Calculated properties

monoclinic MgTl2Cl4 (space group No. 12), (010) surface plane, 9.5 Å slab by vdW-DF-C09 (remark: doubtful: it includes the strain energy of another functional's geometry) -> γ_surf 0.43 J/m²
hexagonal FrScSe2 (space group No. 194) by HSE -> calculated lowest direct bandgap 2.612 eV
rhombohedral CdZn6S7 (space group No. 160), substitutional bismuth on the zinc site (Bi_Zn) (site 2 of 6), substituted fraction x = 1/18 by AM05+U -> total magnetization of the cell 1 μB, max. atomic spin moment m_s 0.421 μB
mitrofanovite Pt3Te4 (space group R-3m), S substituting for Te (site 1 of 2), 1 in 16 by r²SCAN -> density of states within about 0.4 eV of the Fermi energy 0.318 states/eV per atom
orthorhombic Cu4CaCdSi2Te8 (space group No. 38) by GGA-PBEsol -> formation enthalpy -0.24 eV/atom
orthorhombic Sr2Ag4SbAs3 (space group No. 21), substitutional germanium on the arsenic site (Ge_As) (8-fold site), substituted fraction x = 1/9 by PET-MAD-S 1.6 (machine-learned potential) -> substitutional energy 0.14 eV
monoclinic Bi2Sb4SeTe8 (space group No. 8), atomically thin sheet, 2-layer-thick film by HSEsol -> calculated lowest direct bandgap 0.807 eV
Sr5CaZn6 (space group Cmmm) by PET-MAD-S 1.6 (machine-learned potential) (remark: without LO-TO splitting) -> highest phonon wavenumber at q = 0 (without LO–TO splitting) 152 1/cm
tetragonal FeCoPt2 (space group No. 139) by SevenNet-l3i5 (machine-learned potential) -> formation enthalpy -0.17 eV/atom
monoclinic Cd3ZnS3Se (space group No. 8) by r2SCAN+D3(BJ) -> m_e* 0.15 m0
monoclinic Bi3SbO2S4 (space group No. 8) by HSE -> calculated band gap E_g 2.02 eV
rhombohedral NiCuAl2 (space group No. 160), (11-20) surface plane, 5.5 Å slab by r²SCAN -> mean nearest-neighbour (NN) spacing 2.393 angstrom, slab thickness between the outermost nuclei 4.348 angstrom, minimum distance between any two atoms 2.303 angstrom